{"compound": "Zr2Ir6B", "space_group": "Fm-3m", "method": "HSEsol", "density of states within about 0.2 eV of the Fermi level [states/eV per atom]": 0.295}
{"compound": "ordered Hf0.5Zr0.5Ge", "space_group": "Pmc21", "method": "r2SCAN+D3(BJ)", "density of states within about 0.2 eV of the Fermi level [states/eV per atom]": 0.191}